First-principles data

Crystal & Space group & Case & Theory & Remark & Result \\
\hline
(100) HfTiN$_{2}$ surface & P4/nmm & 4.7 Å thick film & rev-vdW-DF2 & - & computed VBM–CBM gap 0.0 eV \\
Zr2Ir & I4/mcm & (101) surface, 4.3 Å film & optB88-vdW & - & surface energy σ 2.0 J/m^2 \\
(10$\bar{1}$0) 4H-ZnS surface & P6$_{3}$mc & 16.7 Å thick film & PET-OMAD-S (machine-learned potential) & - & surface energy σ 0.6 J/m^2 \\
B2 RuAl & Pm-3m & As substituting for Al, 1 in 16 & DFT-PBEsol & - & substitution energy E$_{sub}$ 0.4 eV \\
SrH$_{2}$ & - & (001)-cut slab, thickness ≈ 14 Å, Br substituted for the outermost H & DFT-PBEsol & - & thickness t measured between outermost atomic centres 14.90 Å; shortest interatomic distance between a substituted site and the remainder of the film 2.943 Å \\
In$_{2}$AlGaTe$_{4}$ & P3m1 & Si-for-Al substitution, 1 of 4 replaced & rev-vdW-DF2 & doubtful: the moment doesn't fit the electron count, so bands are partly filled on this k-mesh & computed E$_{LUMO}$ − E$_{HOMO}$ 0.000 eV \\
Cu3Sn & P63/mmc & - & DFT-r2SCAN & - & N(E) within ~0.4 eV of E$_{F}$ 0.268 states/eV per atom \\
YRu2Si2 & I4/mmm & Hf substituting for Y, 1 in 5 & DFT-r2SCAN & - & cell parameter a 4.150 Å; lattice parameter c 9.446 Å; average bond length at the dopant site (18 nearest neighbors) 3.182 Å; ΔV/V (per-atom volumes) -1.750 % \\
InGaSe2 & - & sheet & DFT-PBEsol & - & conduction band minimum below the vacuum level 4.2 eV \\
Pt$_{2}$SSe$_{3}$ & Cm & isolated sheet, 2-layer & r2SCAN+D3(BJ) & - & cleavage energy 0.5 J/m^2 \\
AgTe$_{3}$ & Im$\bar{3}$m & - & MACE-MPA-0 (machine-learned potential) & - & bulk modulus B$_{0}$ 47 GPa \\
AlIn$_{2}$Ga$_{3}$P$_{6}$ & Cm & - & DFT-r2SCAN & - & D$_{calc}$ 4.054 g/cm^3; avg. NN distance r$_{NN}$ 2.327 Å; cell parameter a 13.34 Å; b 3.939 Å; lattice parameter c 11.30 Å; β (conventional cell) 116.0 deg \\
VOCl & Pmmn & isolated sheet, 1-layer & PBE+D3(BJ) & - & heat of formation -1.8 eV atom⁻¹ \\
Hf3ZrTi2N6 & C2/m & (100) surface, 4.7 Å film & DFT-r2SCAN & - & WF 3.3 eV \\
MgZn$_{7}$O$_{8}$ & Fm$\bar{3}$m & - & DFT-PBEsol & - & mean atomic volume 10 Å³ per atom \\
(010) Cd$_{2}$ZnS$_{2}$Se surface & Imm2 & 12.1 Å thick film & HSE06@PBE & - & computed VBM–CBM gap 2.4 eV \\
Pd$_{6}$Si$_{2}$Ge & P3 & neutral Pd vacancy defect (4-fold site), relative to the pure elements, supercell of 27 atoms & PET-OMAD-S (machine-learned potential) & - & E$_{form}$ 1.5 eV \\
GeCSi$_{6}$ & Cm & - & DFT-PBEsol & - & N(E) within ~0.4 eV of E$_{F}$ 0.088 states/eV per atom; ΔE$_{mix}$ vs. C2/m GeSi$_{3}$ and C2/m CSi$_{3}$ -0.023 meV per atom \\
(100) TiFe$_{3}$Co$_{2}$ surface & Cmmm & 6.0 Å thick film & DFT-PBE & doubtful & surface energy σ 2.3 J/m^2 \\
rocksalt InN & - & - & PW91 & - & N(E) within ~0.2 eV of E$_{F}$ 0.016 states/eV per atom \\
Hf$_{4}$CN$_{3}$ & Pm$\bar{3}$m & - & DFT-PBE & - & mean atomic volume 12 Å³ per atom \\
(0001) hcp Cd surface & - & 5.6 Å thick film & SCAN & - & N(E) within ~0.2 eV of E$_{F}$ 0.294 states/eV per atom \\
Li$_{2}$RhPtGa$_{4}$ & R$\bar{3}$m & neutral Rh-on-Li antisite defect, relative to the pure elements, supercell of 32 atoms & vdW-DF2 & doubtful: it includes the strain energy of another functional's geometry & E$_{form}$ 0.5 eV \\
GaAlN$_{2}$ & Cm & neutral Ga vacancy defect (site 1 of 3), relative to the pure elements, supercell of 36 atoms & MACE-MPA-0 (machine-learned potential) & - & E$_{form}$ 6.4 eV \\
(100) GaAlSb$_{2}$ surface & P$\bar{4}$m2 & 10.9 Å thick film & PBE+D3 & - & E$_{vac}$ − E$_{VBM}$ 4.6 eV \\
Sb$_{2}$Se$_{2}$Te & R3m & isolated sheet, 1-layer & DFT (LDA) & - & computed VBM–CBM gap 0.8 eV \\
InGaAu2S6 & P1 & - & DFT-PBE & - & mean atomic volume 24 Å³ per atom \\
TiPtSeS$_{2}$Te & - & isolated sheet & DFT-PBE & - & heat of formation -0.7 eV atom⁻¹ \\
K$_{3}$ClI$_{2}$ & P$\bar{3}$m1 & Te-for-I substitution, 1 of 8 replaced & DFT-r2SCAN & - & cell parameter a 4.777 Å; lattice parameter c 12.07 Å; average bond length at the dopant site (6 nearest neighbors) 3.536 Å; ΔV/V (per-atom volumes) 0.116 % \\
CuPt-ordered Ga$_{2}$AsSb & R3m & - & DFT-PBEsol & - & mean atomic volume 26 Å³ per atom \\
beta-AgMgSb & P4/nmm & (100) surface, 6.7 Å film & DFT-PBE & - & surface energy σ 0.5 J/m^2 \\
Hg$_{4}$Se$_{3}$S & P$\bar{4}$3m & - & revPBE & doubtful: it includes the strain energy of another functional's geometry & ΔE$_{mix}$ vs. F$\bar{4}$3m HgSe and F$\bar{4}$3m HgS 3.768 meV per atom \\